At the Buckingham (force field) level, rutile TiO2 shows an energy relative to the anatase structure of -101.1 meV/atom.